{"compound": "trigonal Zr2TiVS8", "space_group": "P-3m1", "system": "neutral Ti on the Zr site (Ti_Zr), 36-atom cell", "method": "r2SCAN+D3(BJ)", "remark": "doubtful: the cells may differ in a second way, such as a distortion that only some of them made, so their differences needn't come from the stated change", "largest single-site spin moment (m_max) [μ_B]": 1.361}
{"compound": "tetragonal FeWO4Cl", "space_group": "P4/nmm", "method": "LDA+U", "remark": "not the ground state", "largest single-site spin moment (m_max) [μ_B]": 4.297}
{"compound": "rhombohedral CuAlF6(11-20) surface", "space_group": "R-3", "system": "9.7 Å film", "method": "SOGGA", "largest single-site spin moment (m_max) [μ_B]": 1.094}
{"compound": "rhombohedral Cd7Se3Te4", "space_group": "R3m", "system": "substitutional Sb on the Se site (Sb_Se) (site 1 of 3), 1 in 9", "method": "AK13", "largest single-site spin moment (m_max) [μ_B]": 0.257}
{"compound": "orthorhombic AgCoCl3", "space_group": "Cmc21", "system": "nanosheet, 2 layers", "method": "rVV10", "remark": "not the ground state", "largest single-site spin moment (m_max) [μ_B]": 2.425}
{"compound": "tetragonal MgPt2Ni", "space_group": "P4/mmm", "method": "HSE", "largest single-site spin moment (m_max) [μ_B]": 1.325}
{"compound": "ZnN2H4Te", "space_group": "P21", "system": "neutral H vacancy (site 4 of 4), 32-atom cell", "method": "HSE", "remark": "doubtful: differences from other cells or methods may come from unequal k-meshes, smearings or other settings", "largest single-site spin moment (m_max) [μ_B]": 0.261}
{"compound": "monoclinic Y2NiF8(110) surface", "space_group": "C2/m", "system": "16.5 Å film", "method": "r2SCAN+rVV10", "largest single-site spin moment (m_max) [μ_B]": 1.751}
{"compound": "monoclinic Ag2Cu3F8(110) surface", "space_group": "C2/m", "system": "15.3 Å film", "method": "HSE12s", "largest single-site spin moment (m_max) [μ_B]": 0.881}
{"compound": "Rb2NaCrF6", "space_group": "Fm-3m", "system": "(110) surface, 5.9 Å film", "method": "HSE", "largest single-site spin moment (m_max) [μ_B]": 2.537}
{"compound": "Mn2NiO8", "space_group": "P-3", "system": "sheet, 1 layer", "method": "r²SCAN", "largest single-site spin moment (m_max) [μ_B]": 1.494}
{"compound": "K3CrO8", "space_group": "I-42m", "method": "GGA-PBEsol", "largest single-site spin moment (m_max) [μ_B]": 0.984}